Ba3Sr3Sb2N2 (space group P63/mmc)
functional: r2SCAN+rVV10
electron density-of-states effective mass: 0.78 m_0
300 K effective density of conduction-band states N_C: 1.7e+19 per cm³
energy separation to the next conduction band: 0.00 eV
effective mass of a hole (m*_h): 0.37 m_0
hole DOS effective mass: 0.36 m_0
N_v at room temperature: 5.5e+18 per cm³